Relaxed structures from a DFT study of P on Si's site next to a vacancy of N in Si3N4 (P63/m)

They can include metastable forms and reference structures, such as a clean host or a free molecule. Learned potentials proposed many of the starting structures, and made any amorphous part.

A periodic cell (N95PSi71, charge -2), relaxed in HSE06:
167
Lattice="0 -13.173 0 11.4082 -6.5865 0 -3.8027 6.5865 11.6245" pbc="T T T"
N 8.566 -15.304 0.712
Si 5.131 -14.701 0.722
Si 10.008 -14.33 0.712
N 5.179 -12.972 0.728
N 1.397 -11.225 0.726
N 9.005 -11.178 0.72
Si -0.178 -10.529 0.723
Si 7.402 -10.499 0.727
N -0.019 -8.795 0.721
N 7.662 -8.778 0.733
N 4.842 -8.699 0.74
Si 1.574 -8.119 0.73
Si 9.281 -8.113 0.724
Si 6.279 -7.729 0.741
N 1.379 -6.397 0.727
N 9.021 -6.381 0.721
N 5.146 -4.622 0.73
Si 3.528 -3.973 0.726
N 3.494 -2.26 0.723
P 1.735 -1.627 0.723
Si 7.729 -15.819 2.138
N 6.099 -15.185 2.135
N 10.389 -17.584 2.175
N 9.991 -13.363 2.151
Si 5.138 -12.023 2.18
Si 2.249 -11.672 2.211
Si 9.839 -11.628 2.173
N 6.585 -11.001 2.172
N 3.823 -10.911 2.18
Si 4.028 -9.223 2.183
N 2.427 -8.533 2.183
N 10.149 -8.539 2.169
N 6.234 -6.78 2.192
Si 1.367 -5.469 2.195
Si 8.982 -5.42 2.169
Si 6.002 -5.061 2.18
N 2.788 -4.492 2.207
N 0.027 -4.395 2.212
N 7.59 -4.376 2.16
Si 0.384 -2.674 2.242
N 2.599 -13.255 2.424
N 8.563 -15.316 3.578
Si 5.361 -14.694 3.627
Si 9.994 -14.32 3.591
N 5.276 -12.964 3.645
N 8.991 -11.189 3.622
Si -0.21 -10.494 3.629
Si 7.4 -10.497 3.617
N -0.035 -8.773 3.615
N 7.644 -8.778 3.617
N 4.837 -8.73 3.644
Si 1.571 -8.125 3.638
Si 9.255 -8.11 3.613
Si 6.259 -7.736 3.639
N 9.022 -6.383 3.619
N 5.166 -4.635 3.637
Si 3.58 -3.917 3.646
N 1.382 -11.127 3.659
N 1.385 -6.402 3.655
N 3.795 -2.216 3.686
Si 2.451 -1.105 3.685
N 1.063 -2.181 3.754
N -1.432 -6.788 5.036
Si 7.794 -2.677 5.039
Si 5.198 -12.015 5.082
Si 2.215 -11.658 5.084
N 3.815 -10.975 5.087
N 6.594 -10.977 5.081
Si 4.017 -9.26 5.083
N 2.428 -8.558 5.087
N 6.214 -6.793 5.096
Si 1.375 -5.442 5.099
Si 8.985 -5.437 5.072
Si -1.594 -5.062 5.079
Si 6.011 -5.07 5.082
N 0 -4.398 5.115
N 2.784 -4.432 5.102
N 7.602 -4.397 5.054
Si 0.225 -2.679 5.144
N -1.363 -1.969 5.097
N 6.211 -1.984 5.077
N -1.025 2.171 5.079
N 2.394 -0.199 5.182
N 8.62 -15.364 6.468
N 5.231 -12.965 6.538
N 1.38 -11.196 6.55
N 8.984 -11.188 6.529
Si -0.209 -10.505 6.53
Si 7.401 -10.493 6.536
N -0.009 -8.787 6.5
N 4.816 -8.756 6.545
N 7.605 -8.777 6.545
Si 1.583 -8.115 6.538
Si 9.2 -8.11 6.54
Si -1.394 -7.745 6.478
Si 6.223 -7.741 6.546
N 1.416 -6.388 6.549
N 9.009 -6.387 6.525
N 5.176 -4.618 6.535
Si 3.59 -3.91 6.546
Si 5.39 -1.521 6.535
N 1.02 -2.184 6.6
N 3.801 -2.197 6.568
Si 2.418 -1.156 6.589
N -1.417 -6.789 7.886
Si 7.827 -2.678 7.929
Si 5.188 -12.019 7.992
N 3.806 -10.977 7.998
N 6.579 -10.985 7.986
Si 3.998 -9.258 7.994
N 2.414 -8.57 7.989
N 6.177 -6.79 7.994
Si 1.391 -5.434 8.003
Si -1.592 -5.075 7.995
Si 6.013 -5.062 7.987
N 0.007 -4.396 8.015
N 2.79 -4.401 8.002
N 7.604 -4.398 7.955
Si 0.211 -2.681 8.036
N -1.377 -1.971 8
N 6.24 -1.971 7.977
N 2.418 -0.202 8.031
Si -2.427 1.146 7.979
Si 2.212 1.519 7.999
N -1.017 2.149 7.976
N -2.739 4.403 9.318
Si 7.395 -10.49 9.441
N -0.006 -8.804 9.381
N 7.571 -8.77 9.447
Si 1.561 -8.111 9.441
Si -1.351 -7.693 9.384
N 1.473 -6.382 9.438
N 5.187 -4.607 9.442
N -2.425 -4.542 9.419
Si -2.231 -1.536 9.445
N -2.421 0.186 9.422
N 5.225 0.206 9.447
N 1.369 1.956 9.448
Si -0.219 2.668 9.431
N 4.762 -8.726 9.462
Si 6.192 -7.731 9.452
Si 3.595 -3.912 9.462
N 3.842 -2.194 9.479
N 1.034 -2.146 9.469
Si 5.451 -1.523 9.461
Si 2.456 -1.149 9.474
N -1.205 -6.669 10.644
Si -3.419 3.913 10.831
Si 5.181 -12.006 10.898
N 3.789 -10.962 10.901
N 6.586 -10.994 10.894
Si 3.929 -9.232 10.909
N 2.298 -8.6 10.932
N 6.188 -6.777 10.896
Si 1.335 -5.438 10.901
Si -1.555 -5.088 10.866
Si 6.036 -5.042 10.892
N 2.782 -4.417 10.908
N 7.632 -4.394 10.86
N 0.019 -4.327 10.912
Si 0.224 -2.638 10.923
N 6.347 -1.953 10.904
N -1.377 -1.947 10.902
N 2.432 -0.192 10.917
Si -2.435 1.118 10.882
Si 2.2 1.527 10.904
N -1.014 2.093 10.87

A periodic cell (N95PSi71), relaxed in HSE06:
167
Lattice="0 -13.173 0 11.4082 -6.5865 0 -3.8027 6.5865 11.6245" pbc="T T T"
N 8.618 -15.321 0.723
Si 5.34 -14.702 0.729
Si 10.031 -14.304 0.733
N 5.204 -12.974 0.734
N 9.011 -11.177 0.709
Si -0.212 -10.487 0.738
Si 7.411 -10.497 0.72
N -0.002 -8.77 0.732
N 4.841 -8.772 0.723
N 7.646 -8.781 0.716
Si 1.592 -8.1 0.727
Si 9.252 -8.116 0.707
Si 6.25 -7.747 0.724
N 1.398 -6.372 0.716
N 9.037 -6.388 0.709
N 5.18 -4.623 0.724
Si 3.597 -3.927 0.731
N 1.37 -11.196 0.767
N 3.739 -2.212 0.753
Si 2.266 -1.262 0.93
N 10.169 -8.501 2.128
N 0.088 -4.288 2.098
Si 0.446 -2.54 2.143
N 10.389 -17.57 2.189
Si 7.81 -15.839 2.166
N 6.212 -15.155 2.167
N 10.037 -13.325 2.177
Si 5.19 -12.01 2.179
Si 2.23 -11.621 2.219
Si 9.891 -11.577 2.158
N 6.61 -11.001 2.174
N 3.822 -10.949 2.192
Si 4.033 -9.239 2.186
N 2.441 -8.535 2.18
N 6.22 -6.793 2.174
Si 1.397 -5.414 2.168
Si 8.999 -5.432 2.168
Si 6.023 -5.067 2.176
N 2.81 -4.421 2.186
N 7.615 -4.388 2.165
N 2.439 -13.326 2.27
N 8.623 -15.32 3.611
Si 5.4 -14.686 3.624
Si 10.031 -14.295 3.629
N 5.226 -12.959 3.631
N 9.032 -11.171 3.62
Si -0.21 -10.48 3.642
Si 7.431 -10.493 3.62
N -0.003 -8.762 3.633
N 7.661 -8.777 3.596
N 4.849 -8.746 3.638
Si 1.592 -8.093 3.63
Si 9.27 -8.105 3.595
Si 6.268 -7.741 3.628
N 1.398 -6.366 3.623
N 9.039 -6.382 3.619
N 5.185 -4.62 3.628
Si 3.603 -3.903 3.639
N 1.384 -11.164 3.663
N 3.814 -2.187 3.654
N 1.058 -2.144 3.731
Si 2.448 -1.124 3.704
Si 5.197 -12.005 5.079
Si 2.221 -11.628 5.112
N 3.817 -10.96 5.09
N 6.612 -10.994 5.073
Si 4.022 -9.244 5.084
N 2.432 -8.541 5.084
N -1.415 -6.784 5.102
N 6.223 -6.795 5.084
Si 1.384 -5.429 5.084
Si 8.993 -5.434 5.074
Si -1.58 -5.058 5.094
Si 6.021 -5.07 5.078
N 0.009 -4.389 5.091
N 2.789 -4.416 5.082
N 7.612 -4.389 5.062
Si 0.221 -2.673 5.117
Si 7.82 -2.67 5.058
N -1.362 -1.971 5.082
N 6.233 -1.969 5.072
N 2.415 -0.175 5.145
N -1.019 2.184 5.09
N 8.617 -15.354 6.516
N 5.218 -12.961 6.53
Si -0.217 -10.493 6.547
Si 7.403 -10.502 6.54
N -0.008 -8.778 6.547
N 4.817 -8.753 6.545
N 7.609 -8.787 6.532
Si 1.586 -8.107 6.539
Si 9.2 -8.112 6.528
Si 6.23 -7.747 6.536
N 1.4 -6.383 6.538
N 9.022 -6.387 6.526
N 5.167 -4.629 6.525
Si 3.584 -3.914 6.536
N 3.792 -2.196 6.54
Si 5.381 -1.516 6.511
N 1.373 -11.185 6.558
N 8.986 -11.211 6.554
Si -1.393 -7.741 6.558
N 1.017 -2.181 6.578
Si 2.412 -1.152 6.571
N 7.587 -4.416 7.947
Si 7.776 -2.706 7.931
Si 5.184 -12.018 7.987
N 3.8 -10.978 7.997
N 6.588 -10.998 7.993
Si 4.003 -9.258 7.995
N 2.41 -8.563 7.998
N -1.449 -6.819 8.042
N 6.195 -6.805 7.991
Si 1.367 -5.441 7.994
Si -1.605 -5.089 8.02
Si 5.997 -5.085 7.975
N -0.015 -4.407 8.006
N 2.768 -4.418 7.985
Si 0.2 -2.691 8.011
N -1.383 -1.981 7.992
N 6.205 -1.986 7.956
N 2.38 -0.204 8.019
Si -2.43 1.144 7.979
Si 2.205 1.523 8.006
N -1.031 2.173 7.996
N 4.805 -8.753 9.45
N 7.603 -8.792 9.447
Si 1.561 -8.117 9.45
Si 6.222 -7.751 9.444
N 5.148 -4.63 9.42
Si 3.57 -3.918 9.437
N 3.785 -2.202 9.439
Si -2.213 -1.531 9.445
Si 5.376 -1.533 9.403
N -2.395 0.196 9.435
N 5.219 0.197 9.438
N -2.858 4.356 9.394
Si 7.396 -10.509 9.454
N -0.039 -8.786 9.468
Si -1.451 -7.78 9.509
N 1.39 -6.391 9.451
N -2.438 -4.651 9.479
N 1.009 -2.202 9.466
Si 2.402 -1.163 9.459
N 1.362 1.972 9.456
Si -0.227 2.67 9.452
N 7.578 -4.395 10.77
N 6.243 -2.023 10.835
Si 5.185 -12.018 10.891
N 3.804 -10.974 10.896
N 6.586 -10.993 10.907
Si 3.997 -9.25 10.903
N 2.392 -8.572 10.906
N 6.199 -6.788 10.891
Si 1.374 -5.445 10.907
Si 5.989 -5.072 10.864
N -0.032 -4.438 10.917
N 2.779 -4.418 10.901
Si 0.197 -2.711 10.914
P 7.816 -2.707 10.857
N -1.376 -1.976 10.903
N 2.399 -0.207 10.902
Si -2.434 1.149 10.88
Si 2.214 1.519 10.899
N -1.041 2.177 10.907
N -1.591 -6.897 11.017
Si -1.632 -5.138 10.95

A periodic cell (N95PSi71, charge +1, net moment 1 μB), relaxed in HSE06:
167
Lattice="0 -13.173 0 11.4082 -6.5865 0 -3.8027 6.5865 11.6245" pbc="T T T"
N 8.622 -15.349 0.725
Si 5.387 -14.695 0.728
Si 10.024 -14.329 0.725
N 5.208 -12.968 0.728
N 1.376 -11.197 0.72
N 8.983 -11.202 0.728
Si -0.212 -10.505 0.713
Si 7.395 -10.502 0.727
N -0.005 -8.787 0.726
N 4.823 -8.757 0.726
N 7.607 -8.787 0.728
Si 1.587 -8.115 0.711
Si 9.201 -8.114 0.722
Si 6.233 -7.739 0.724
N 1.412 -6.391 0.727
N 9.007 -6.388 0.715
N 5.175 -4.617 0.713
Si 3.589 -3.913 0.72
N 1.021 -2.19 0.715
N 3.798 -2.197 0.718
Si 2.414 -1.157 0.704
N 2.377 -13.367 2.128
N 10.373 -17.597 2.159
Si 7.809 -15.844 2.175
N 6.226 -15.138 2.18
N 9.997 -13.376 2.177
Si 5.179 -12.015 2.177
Si 2.213 -11.655 2.176
Si 9.823 -11.649 2.177
N 3.803 -10.964 2.203
N 6.584 -10.995 2.183
Si 4.019 -9.25 2.171
N 2.422 -8.568 2.171
N 10.044 -8.562 2.174
N 6.217 -6.777 2.168
Si 1.395 -5.446 2.18
Si 8.966 -5.442 2.166
Si 6.008 -5.055 2.169
N 0.014 -4.404 2.195
N 2.786 -4.416 2.178
N 7.599 -4.386 2.175
Si 0.225 -2.679 2.177
N 8.608 -15.341 3.633
Si 5.386 -14.694 3.629
Si 9.999 -14.313 3.63
N 5.193 -12.965 3.633
N 8.988 -11.196 3.632
N 1.358 -11.133 3.618
Si -0.274 -10.496 3.608
Si 7.402 -10.494 3.628
N -0.034 -8.782 3.63
N 7.619 -8.779 3.637
N 4.832 -8.692 3.617
Si 1.553 -8.138 3.592
Si 9.218 -8.11 3.63
Si 6.269 -7.705 3.623
N 9.004 -6.386 3.625
N 5.168 -4.615 3.626
Si 3.586 -3.899 3.628
N 1.03 -2.165 3.629
N 3.801 -2.188 3.627
Si 2.429 -1.099 3.636
N 1.453 -6.416 3.651
Si 5.192 -12.026 5.078
N 6.581 -10.985 5.083
N 3.86 -10.917 5.08
Si 2.184 -10.812 5.07
Si 4.154 -9.218 5.084
N 2.357 -8.845 5.082
N -1.41 -6.781 5.081
N 6.215 -6.773 5.088
Si 1.392 -5.437 5.085
Si 8.959 -5.44 5.079
Si -1.583 -5.053 5.084
Si 6 -5.049 5.083
N 0.019 -4.39 5.095
N 2.78 -4.401 5.086
N 7.592 -4.384 5.083
Si 0.243 -2.667 5.078
Si 7.799 -2.671 5.084
N -1.349 -1.967 5.087
N 6.21 -1.97 5.09
N -1.05 2.177 5.076
N 8.611 -15.343 6.532
N 5.182 -12.965 6.527
N 1.358 -11.153 6.523
N 8.985 -11.198 6.535
Si -0.273 -10.503 6.543
Si 7.401 -10.495 6.536
N -0.031 -8.789 6.529
N 7.618 -8.78 6.536
Si 9.215 -8.11 6.535
Si -1.405 -7.731 6.529
Si 6.267 -7.708 6.548
N 1.454 -6.421 6.518
N 9.002 -6.386 6.535
N 5.163 -4.594 6.538
Si 3.571 -3.906 6.547
N 1.074 -2.166 6.549
Si 5.375 -1.516 6.539
P 2.42 -1.097 6.487
N 4.831 -8.7 6.554
Si 1.555 -8.143 6.572
N 3.756 -2.172 6.587
Si 5.181 -12.019 7.985
N 3.797 -10.979 7.958
N 6.582 -10.997 7.981
Si 4.017 -9.26 7.999
N 2.421 -8.577 7.995
N -1.405 -6.793 7.981
N 6.211 -6.775 7.999
Si 1.391 -5.456 7.989
Si -1.588 -5.067 7.987
Si 6.005 -5.053 7.993
N 0.014 -4.406 7.971
N 2.779 -4.424 7.995
N 7.597 -4.386 7.984
Si 0.232 -2.688 7.999
Si 7.805 -2.671 7.986
N -1.351 -1.973 7.985
N 6.217 -1.967 7.983
N 2.363 -0.245 7.988
Si -2.445 1.144 7.993
Si 2.21 1.501 7.959
N -1.034 2.156 7.993
Si 7.396 -10.501 9.437
N -0.004 -8.797 9.43
N 4.822 -8.76 9.443
N 7.609 -8.785 9.434
Si -1.385 -7.75 9.431
Si 6.231 -7.738 9.446
N 1.409 -6.395 9.443
N -2.424 -4.615 9.435
N 5.173 -4.618 9.448
Si 3.588 -3.919 9.45
N 3.801 -2.205 9.446
Si -2.204 -1.527 9.436
Si 5.389 -1.523 9.443
N -2.4 0.196 9.443
N 5.2 0.204 9.433
N 1.375 1.945 9.419
Si -0.211 2.658 9.44
N -2.79 4.408 9.433
Si 1.585 -8.12 9.455
N 1.024 -2.198 9.454
Si 2.418 -1.178 9.457
Si 5.18 -12.022 10.889
N 3.801 -10.979 10.883
N 6.586 -11.004 10.886
Si 4.012 -9.264 10.898
N 2.425 -8.563 10.901
N -1.413 -6.798 10.874
N 6.196 -6.795 10.899
Si 1.379 -5.439 10.897
Si -1.595 -5.075 10.892
Si 6.013 -5.069 10.898
N -0.002 -4.4 10.9
N 2.782 -4.419 10.901
N 7.605 -4.398 10.895
Si 0.209 -2.686 10.902
Si 7.815 -2.681 10.89
N -1.373 -1.977 10.892
N 6.231 -1.972 10.891
N 2.394 -0.211 10.895
Si -2.424 1.148 10.896
Si 2.209 1.513 10.885
N -1.018 2.164 10.892

A periodic cell (N95PSi71, charge +2), relaxed in HSE06:
167
Lattice="0 -13.173 0 11.4082 -6.5865 0 -3.8027 6.5865 11.6245" pbc="T T T"
N 8.625 -15.35 0.731
Si 5.393 -14.694 0.734
Si 10.031 -14.334 0.728
N 5.201 -12.968 0.734
N 1.38 -11.225 0.746
N 8.987 -11.206 0.734
Si -0.208 -10.514 0.722
Si 7.399 -10.507 0.727
N 0.003 -8.796 0.728
N 4.827 -8.753 0.715
N 7.609 -8.791 0.716
Si 1.59 -8.117 0.71
Si 9.198 -8.112 0.721
Si 6.239 -7.74 0.695
N 1.416 -6.391 0.73
N 9.005 -6.39 0.718
N 5.18 -4.624 0.7
Si 3.596 -3.919 0.721
N 1.021 -2.173 0.739
Si 2.424 -1.156 0.75
N 3.801 -2.198 0.758
N 6.224 -6.782 2.148
N 10.377 -17.604 2.168
Si 7.816 -15.847 2.18
N 6.229 -15.138 2.189
N 10.007 -13.382 2.184
Si 5.18 -12.015 2.18
Si 9.821 -11.658 2.184
Si 2.216 -11.644 2.209
N 3.805 -10.965 2.205
N 6.585 -11.001 2.186
Si 4.024 -9.247 2.163
N 2.425 -8.574 2.17
N 10.038 -8.561 2.179
Si 1.395 -5.45 2.182
Si 8.967 -5.445 2.169
Si 6.017 -5.063 2.156
N 0.015 -4.403 2.207
N 2.789 -4.416 2.184
N 7.603 -4.386 2.176
Si 0.202 -2.684 2.172
N 2.389 -13.379 2.251
N 8.612 -15.346 3.639
Si 5.409 -14.688 3.639
Si 10.004 -14.32 3.637
N 5.166 -12.967 3.643
N 8.985 -11.205 3.638
N 1.358 -11.141 3.643
Si -0.278 -10.5 3.617
Si 7.402 -10.498 3.631
N -0.029 -8.789 3.636
N 7.616 -8.784 3.631
N 4.834 -8.691 3.61
Si 1.554 -8.139 3.587
Si 9.206 -8.111 3.631
Si 6.271 -7.705 3.61
N 1.453 -6.42 3.65
N 9.002 -6.389 3.629
N 5.18 -4.628 3.621
Si 3.6 -3.948 3.637
Si 2.427 -1.241 3.635
N 1.007 -2.173 3.654
N 3.813 -2.211 3.676
Si 5.191 -12.018 5.085
N 6.582 -10.989 5.087
N 3.857 -10.91 5.08
Si 2.184 -10.755 5.078
Si 4.166 -9.211 5.082
N 2.361 -8.838 5.083
N -1.41 -6.793 5.092
N 6.219 -6.779 5.081
Si 1.385 -5.455 5.088
Si 8.959 -5.443 5.083
Si -1.598 -5.073 5.092
Si 6.013 -5.058 5.082
N 0.007 -4.411 5.098
N 2.778 -4.42 5.088
N 7.596 -4.385 5.087
Si 0.199 -2.704 5.085
Si 7.811 -2.675 5.092
N -1.362 -1.975 5.089
N 6.22 -1.969 5.096
N -1.054 2.176 5.081
P 2.415 -1.193 6.424
N 8.615 -15.345 6.543
N 5.169 -12.968 6.527
N 8.982 -11.208 6.545
N 1.354 -11.14 6.511
Si -0.28 -10.499 6.546
Si 7.401 -10.499 6.543
N -0.029 -8.789 6.538
N 7.615 -8.785 6.538
Si 9.204 -8.111 6.539
Si -1.402 -7.733 6.547
Si 6.268 -7.709 6.547
N 1.453 -6.425 6.524
N 9.001 -6.389 6.538
N 5.173 -4.602 6.538
Si 3.581 -3.94 6.545
N 1.064 -2.181 6.526
Si 5.39 -1.513 6.543
N 4.833 -8.699 6.556
Si 1.555 -8.144 6.582
N 3.759 -2.189 6.552
N 2.372 -0.257 7.857
Si 2.211 1.508 7.927
Si 5.183 -12.019 7.989
N 3.798 -10.981 7.953
N 6.584 -11.003 7.988
Si 4.02 -9.26 8.002
N 2.423 -8.58 8.001
N -1.397 -6.797 8.004
N 6.216 -6.778 8
Si 1.391 -5.459 7.994
Si -1.589 -5.074 7.999
Si 6.013 -5.057 8
N 0.015 -4.407 7.969
N 2.782 -4.426 7.993
N 7.601 -4.385 7.993
Si 0.219 -2.694 8.002
Si 7.813 -2.672 7.998
N -1.353 -1.973 7.982
N 6.221 -1.968 7.985
Si -2.444 1.142 7.996
N -1.035 2.156 7.994
Si 7.399 -10.506 9.445
N 0.004 -8.803 9.449
N 4.825 -8.761 9.446
N 7.611 -8.79 9.435
Si 6.235 -7.74 9.448
N 1.41 -6.396 9.448
Si 3.594 -3.924 9.45
N 1.027 -2.185 9.433
N 3.805 -2.205 9.416
Si -2.205 -1.527 9.438
Si 5.394 -1.523 9.445
Si 2.428 -1.177 9.4
N -2.397 0.196 9.446
N 5.194 0.201 9.434
N 1.376 1.92 9.396
Si -0.206 2.651 9.438
N -2.786 4.414 9.448
Si 1.59 -8.121 9.462
Si -1.374 -7.752 9.46
N -2.42 -4.622 9.451
N 5.179 -4.618 9.452
N 2.403 -0.216 10.848
Si 5.181 -12.023 10.892
N 3.803 -10.98 10.881
N 6.591 -11.011 10.894
Si 4.017 -9.264 10.903
N 2.426 -8.566 10.909
N -1.398 -6.799 10.919
N 6.205 -6.796 10.902
Si 1.382 -5.438 10.9
Si -1.588 -5.073 10.909
Si 6.019 -5.071 10.904
N 0.004 -4.394 10.898
N 2.785 -4.419 10.9
N 7.611 -4.393 10.909
Si 0.216 -2.679 10.893
Si 7.819 -2.676 10.9
N -1.369 -1.978 10.889
N 6.233 -1.972 10.894
Si -2.42 1.148 10.899
Si 2.215 1.509 10.866
N -1.013 2.166 10.895

A periodic cell (N95PSi71, charge +1, net moment 1 μB), relaxed in HSE06:
167
Lattice="0 -13.173 0 11.4082 -6.5865 0 -3.8027 6.5865 11.6245" pbc="T T T"
N 8.621 -15.326 0.723
Si 5.374 -14.697 0.728
Si 10.032 -14.311 0.731
N 5.193 -12.974 0.731
N 1.366 -11.194 0.749
N 9 -11.179 0.717
Si -0.218 -10.485 0.733
Si 7.4 -10.497 0.723
N -0.001 -8.77 0.728
N 4.839 -8.775 0.726
N 7.637 -8.781 0.715
Si 1.594 -8.104 0.726
Si 9.227 -8.108 0.723
Si 6.24 -7.744 0.725
N 1.401 -6.371 0.718
N 9.038 -6.388 0.713
N 5.179 -4.623 0.726
Si 3.599 -3.933 0.732
N 3.761 -2.212 0.74
Si 2.384 -1.181 0.826
N 10.126 -8.517 2.146
N 0.051 -4.335 2.118
N 10.388 -17.572 2.184
Si 7.816 -15.843 2.171
N 6.22 -15.152 2.171
N 2.385 -13.356 2.225
N 10.023 -13.346 2.179
Si 5.187 -12.013 2.18
Si 2.211 -11.621 2.202
Si 9.85 -11.616 2.169
N 3.809 -10.968 2.186
N 6.601 -11.002 2.175
Si 4.026 -9.251 2.184
N 2.438 -8.543 2.178
N 6.214 -6.794 2.175
Si 1.396 -5.428 2.175
Si 8.995 -5.43 2.173
Si 6.022 -5.069 2.179
N 2.79 -4.404 2.182
N 7.612 -4.39 2.168
Si 0.326 -2.619 2.185
N 8.624 -15.332 3.62
Si 5.401 -14.688 3.628
Si 10.03 -14.31 3.633
N 5.213 -12.963 3.63
N 9.013 -11.181 3.625
Si -0.214 -10.485 3.64
Si 7.415 -10.495 3.626
N -0.001 -8.769 3.633
N 4.84 -8.758 3.635
N 7.643 -8.779 3.604
Si 1.593 -8.101 3.632
Si 9.239 -8.1 3.62
Si 6.25 -7.742 3.629
N 1.404 -6.372 3.626
N 9.033 -6.38 3.624
N 5.181 -4.621 3.628
Si 3.601 -3.907 3.639
N 3.811 -2.19 3.64
N 1.376 -11.182 3.651
N 1.047 -2.164 3.689
Si 2.441 -1.142 3.681
Si 5.19 -12.009 5.082
Si 2.216 -11.637 5.102
N 3.809 -10.968 5.089
N 6.602 -10.997 5.076
Si 4.02 -9.252 5.086
N 2.431 -8.548 5.084
N -1.415 -6.788 5.097
N 6.213 -6.795 5.083
Si 1.385 -5.432 5.086
Si 8.991 -5.432 5.08
Si -1.586 -5.063 5.092
Si 6.018 -5.071 5.08
N 0.006 -4.392 5.082
N 2.787 -4.412 5.084
N 7.608 -4.391 5.074
Si 0.217 -2.68 5.112
Si 7.82 -2.674 5.068
N -1.362 -1.969 5.085
N 6.234 -1.969 5.077
N 2.404 -0.189 5.118
N -1.021 2.183 5.09
N 8.622 -15.356 6.53
N 5.216 -12.963 6.534
N 8.984 -11.207 6.547
Si -0.214 -10.495 6.543
Si 7.399 -10.5 6.538
N -0.004 -8.779 6.547
N 4.82 -8.758 6.543
N 7.609 -8.785 6.533
Si 1.59 -8.107 6.538
Si 9.2 -8.109 6.536
Si -1.386 -7.743 6.55
Si 6.228 -7.746 6.536
N 1.403 -6.382 6.539
N 9.02 -6.384 6.532
N 5.173 -4.623 6.531
Si 3.589 -3.914 6.538
N 3.799 -2.196 6.541
Si 5.387 -1.515 6.518
N 1.373 -11.195 6.552
N 1.021 -2.181 6.562
Si 2.419 -1.153 6.559
Si 7.786 -2.704 7.946
Si 5.186 -12.016 7.988
N 3.802 -10.978 8
N 6.587 -10.995 7.992
Si 4.009 -9.259 7.995
N 2.417 -8.562 7.997
N -1.446 -6.812 8.026
N 6.196 -6.799 7.99
Si 1.373 -5.437 7.993
Si -1.602 -5.077 8.008
Si 6.001 -5.082 7.979
N -0.011 -4.402 7.999
N 2.777 -4.416 7.991
N 7.594 -4.41 7.979
Si 0.206 -2.685 8.005
N -1.376 -1.972 7.995
N 6.221 -1.978 7.97
N 2.391 -0.205 8.009
Si -2.423 1.147 7.982
Si 2.209 1.521 8.001
N -1.029 2.18 7.997
Si 7.391 -10.499 9.448
N 7.605 -8.783 9.448
Si 1.575 -8.112 9.446
Si 6.224 -7.744 9.443
N 1.39 -6.388 9.449
N 5.167 -4.616 9.432
Si 3.578 -3.915 9.441
Si -2.211 -1.525 9.447
Si 5.386 -1.521 9.408
N -2.398 0.206 9.443
N 5.227 0.2 9.443
Si -0.216 2.671 9.446
N -2.841 4.371 9.437
N -0.026 -8.784 9.463
N 4.813 -8.751 9.45
Si -1.414 -7.761 9.48
N -2.437 -4.633 9.464
N 1.021 -2.195 9.458
N 3.804 -2.198 9.452
Si 2.414 -1.159 9.454
N 1.367 1.969 9.453
N 7.595 -4.357 10.832
Si 5.186 -12.014 10.893
N 3.804 -10.975 10.899
N 6.584 -10.99 10.903
Si 4.006 -9.255 10.9
N 2.405 -8.569 10.902
N 6.211 -6.777 10.894
Si 1.375 -5.44 10.902
Si -1.622 -5.088 10.926
Si 5.983 -5.068 10.88
N -0.021 -4.42 10.909
N 2.782 -4.419 10.9
Si 0.207 -2.695 10.907
P 7.803 -2.698 10.851
N -1.371 -1.97 10.901
N 6.273 -2.004 10.865
N 2.4 -0.207 10.901
Si -2.414 1.15 10.888
Si 2.215 1.518 10.898
N -1.037 2.192 10.905
N -1.533 -6.852 10.969
